OFR2 gives a (11-20) slab of intermetallic Pt$_{3}$Pd$_{2}$Zn$_{4}$ (space group P-3m1) (4.3 Å slab) a D(E) averaged from about 0.2 eV below to about 0.2 eV above E$_{F}$ of 0.415 states/eV per atom.
PET-OMat-S (machine-learned potential) gives Pt$_{4}$TiPd$_{3}$Si$_{2}$Ge$_{2}$ (space group I4mm) a formation enthalpy of -0.55 eV atom⁻¹.